Calculated properties

| crystal | space group | method | hole mass (harmonic mean over directions) [m_e] |
|---|---|---|---|
| GaO$_{2}$SY | P4mm, tetragonal | vdW-DF3-opt2 | 0.702 |